According to r²SCAN, an In atom (with a share of the trapped electrons; neighbours O at 2.13, 2.17 and 2.20 Å; nearest metal Zn at 2.58 Å; 2.58 Å from the defect) at interstitial H (charge -1; as a hydroxyl; nearest metals Ga at 2.4 Å, Zn at 2.5 Å, Zn at 2.5 Å, In at 2.6 Å and In at 3.1 Å) in amorphous InGaZnO4 of low density (5.24 g/cm³) (remark: not checked against measurements; a learned potential made the glass; metals trap two of the electrons, and in HSE06 such forms are almost never as stable as charge +1; includes a lasting rearrangement of the glass; without the cell's charged background, about 0.2 eV higher per unit of positive charge; with the core hole its sign may differ) has an initial-state In 1s core-level binding energy shift relative to the In average in the defect-free film of 0.17 eV and an initial-state indium 1s core-electron binding energy minus that of the same atom without the defect of 0.15 eV.